Calculated properties

We ran r²SCAN+rVV10 on the band of the antisymmetric C-H stretch of CH2 bonded to C and O (the higher in wavenumber of 2 such; one mode per cell) at the reacting site after the step O-HfCl3* + glycol → O-HfCl2(OCH2CH2OH)* + HCl (earlier: HfCl4 binds at O-H and loses Cl as HCl) on low-cristobalite SiO2(101) (single-silanol coverage: 4.9 nm⁻²) (lateral cell size 1.6 nm²) (remark: the product may have lower forms) and found that its bond length averaged over the stretching bonds is 1.094 Å and its Cartesian force constant of the bonded pair projected onto the bond axis is 29.9 eV/Å².
When the band of the antisymmetric N-H stretch of NH2 bonded to Si (one mode per cell) at the reacting site after the step N-H* + HfCl4 → N-HfCl3* + HCl on β-Si3N4(0001) with 6.0 NH2 and 6.0 NH per nm² (1.5 nm² cell) is calculated with r²SCAN+rVV10 (remark: the product may have lower forms), the bond length averaged over the stretching bonds is 1.008 Å and the Cartesian force constant of the bonded pair projected onto the bond axis is 43.1 eV/Å².